Calculated properties

RPBE on r²SCAN geometries predicts that Ga migration by the vacancy mechanism in MoN [Pnma] (on Mo's site, paired with a vacancy of Mo, axes b < c < a, rich limits set by the pure elements or spontaneous vacancies, ignoring other compounds) (remark: the same calculation in r2SCAN missed its lab check; the perfect host can distort, which makes this less sure; a structure wasn't relaxed in its final electronic state; diffusion in real samples may be far faster) has an activation energy of diffusion with equilibrium vacancies (Mo-rich) of 2.94 eV and an activation energy of diffusion with equilibrium vacancies (N-rich) of 2.51 eV.
DFT (r2SCAN) gives vacancy-mediated migration of Zr in OsAl [Pm3̄m] (on Al's site, paired with a vacancy of Al, rich limits set by the pure elements or spontaneous vacancies, ignoring other compounds) (remark: this method missed its lab check; an upper bound; diffusion in real samples may be far faster) an activation energy of diffusion with equilibrium vacancies (Os-rich) of 6.16 eV and an activation energy of diffusion with equilibrium vacancies (Al-rich) of 7.04 eV.
PBEsol on r²SCAN geometries predicts that vacancy-mediated migration of Ca in TiC [Fm3̄m] (on Ti's site, paired with a vacancy of Ti, rich limits set by the pure elements or spontaneous vacancies, ignoring other compounds) (remark: the same calculation in r2SCAN missed its lab check; an upper bound; a lower path may be missing; diffusion in real samples may be far faster) has an activation energy of diffusion with equilibrium vacancies (Ti-rich) of 7.42 eV and an activation energy of diffusion with equilibrium vacancies (C-rich) of 6.75 eV.
DFT (r2SCAN) predicts that vacancy-mediated migration of Cu in TiSi [Pnma] (on Ti's site, paired with a vacancy of Ti, axes b < c < a, rich limits set by the pure elements or spontaneous vacancies, ignoring other compounds) (remark: this method missed its lab check; diffusion in real samples may be far faster) has an activation energy of diffusion with equilibrium vacancies (Ti-rich) of 6.28 eV and an activation energy of diffusion with equilibrium vacancies (Si-rich) of 4.67 eV.